At the r2SCAN-L level, cubic LiTeF6 (Fm-3m) shows a V/N of 15.5 Å3/atom.

According to BLYP+SOC, tetragonal In2CuPSe2 (I-4m2) has a softest optical mode frequency at q = 0 (negative if unstable) of 51.79 cm⁻¹.

In experiments on unstrained Co2FeSi (L2_1, Fm-3m), the saturation moment per atom is 1.5 μB (ordered bulk samples). At the WC level, Co2FeSi (Fm-3m) (+2.25% biaxial strain in the (001) plane) shows a magnetic moment per atom of 1.31 Bohr magnetons per atom.

At the HSE06 level, monoclinic AlGa2AsSe2S (Cm) shows a mean Se–neighbor distance (2 nearest neighbors) of 2.451 Å and a mean S–neighbor distance (2 nearest neighbors) of 2.200 Å.

According to r2SCAN, rhombohedral GaAcF6 (R-3m) (at a pressure of 16 GPa) has a softest optical mode frequency at q = 0 (negative if unstable) of -127.9 cm⁻¹.

At the mTASK level, monoclinic Al3GaP3As (Pm) shows a theoretical smallest direct gap of 2.637 eV.

According to SevenNet-0 (machine-learned potential), orthorhombic Ni2Cr (Cmcm) has a formation energy from the elements of -0.05 eV/atom.

Measurements on Sc2Se3 (Fddd) find a band gap of 2.13 eV. At the HSE06 level, rhombohedral Sc2Se3 (R-3) shows a theoretical smallest direct gap of 2.086 eV.